Relaxed structures from a DFT study of these cases:
- interstitial Cl in PtAl2 (Fm-3m); Cl takes a site of Pt and pushes that atom out
- a neutral Al vacancy in PtAl2 (Fm-3m)
- Cl trapped at a vacancy of Al in PtAl2 (Fm-3m)
- a neutral Pt vacancy in PtAl2 (Fm-3m)
- Cl trapped at a vacancy of Pt in PtAl2 (Fm-3m)
- Cl migration by the interstitial mechanism in PtAl2 (Fm-3m); at rest Cl takes a site of Pt and pushes that atom out

They can include metastable forms, forms that only their symmetry keeps from distorting, and reference structures, such as a clean host or a free molecule. Many lattices were held, and may come from another functional. Learned potentials proposed many of the starting structures, and made any amorphous part.

A supercell (64 Al, 1 Cl and 32 Pt atoms), relaxed in r2SCAN:
97
Lattice="0 -11.8049 0 -11.8049 0 0 0 0 -11.8049" pbc="T T T"
Pt -0.006 -11.776 -11.777
Pt -8.826 -8.853 -11.794
Pt -0.006 -5.933 -11.776
Al -10.193 -10.476 -10.477
Al -1.701 -10.509 -10.509
Al -10.193 -7.232 -10.476
Al -1.699 -7.202 -10.507
Al -7.292 -10.378 -10.379
Al -7.292 -7.33 -10.379
Al -4.459 -10.319 -10.32
Al -4.459 -7.388 -10.32
Al -10.324 -4.409 -10.318
Al -7.387 -4.414 -10.333
Al -4.428 -4.402 -10.336
Al -1.463 -4.394 -10.307
Al -10.324 -1.493 -10.318
Al -7.387 -1.488 -10.333
Al -4.429 -1.501 -10.338
Al -1.464 -1.509 -10.308
Pt -8.826 -11.793 -8.854
Pt -8.924 -8.854 -8.854
Pt -5.934 -8.854 -8.855
Cl -0.592 -8.862 -8.861
Pt -8.825 -5.914 -8.854
Pt -2.983 -5.875 -8.855
Pt -11.778 -2.951 -8.855
Pt -5.923 -2.951 -8.854
Pt -2.985 -0.029 -8.855
Al -4.459 -10.319 -7.389
Al -4.459 -7.388 -7.389
Al -10.324 -4.409 -7.391
Al -7.387 -4.415 -7.375
Al -4.428 -4.403 -7.372
Al -1.463 -4.394 -7.402
Al -10.324 -1.493 -7.391
Al -7.387 -1.487 -7.375
Al -4.429 -1.5 -7.37
Al -1.464 -1.509 -7.402
Al -7.292 -10.378 -7.33
Al -7.291 -7.33 -7.33
Al -10.193 -10.475 -7.232
Al -1.701 -10.508 -7.201
Al -10.193 -7.233 -7.234
Al -1.699 -7.202 -7.203
Pt -0.007 -11.775 -5.933
Pt -8.825 -8.853 -5.915
Pt -2.983 -8.854 -5.876
Pt -5.885 -5.87 -5.87
Pt -0.006 -5.934 -5.934
Pt -8.855 -2.951 -5.892
Pt -2.94 -2.952 -5.881
Pt -5.886 -0.032 -5.87
Al -10.324 -10.317 -4.41
Al -7.387 -10.332 -4.415
Al -4.428 -10.336 -4.403
Al -1.464 -10.306 -4.394
Al -10.325 -7.391 -4.41
Al -7.387 -7.374 -4.415
Al -4.428 -7.371 -4.404
Al -1.464 -7.401 -4.394
Al -10.342 -4.439 -4.44
Al -7.388 -4.417 -4.418
Al -4.416 -4.411 -4.412
Al -1.444 -4.436 -4.437
Al -10.342 -1.464 -4.439
Al -7.388 -1.486 -4.418
Al -4.415 -1.491 -4.412
Al -1.444 -1.468 -4.436
Pt -11.778 -8.854 -2.951
Pt -5.923 -8.853 -2.952
Pt -8.856 -5.891 -2.952
Pt -2.941 -5.88 -2.953
Pt -11.791 -2.952 -2.953
Pt -5.908 -2.951 -2.952
Pt -8.854 -0.012 -2.952
Pt -2.94 -0.023 -2.952
Al -10.324 -10.317 -1.494
Al -7.387 -10.333 -1.488
Al -4.429 -10.337 -1.501
Al -1.464 -10.307 -1.51
Al -10.324 -7.391 -1.494
Al -7.387 -7.374 -1.488
Al -4.429 -7.37 -1.501
Al -1.464 -7.4 -1.51
Al -10.342 -4.438 -1.465
Al -7.388 -4.417 -1.487
Al -4.416 -4.411 -1.492
Al -1.444 -4.435 -1.469
Al -10.342 -1.465 -1.466
Al -7.388 -1.486 -1.486
Al -4.415 -1.491 -1.492
Al -1.445 -1.468 -1.469
Pt -2.985 -8.854 -0.029
Pt -5.886 -5.869 -0.033
Pt -8.855 -2.951 -0.012
Pt -2.94 -2.952 -0.023
Pt -5.886 -0.033 -0.034
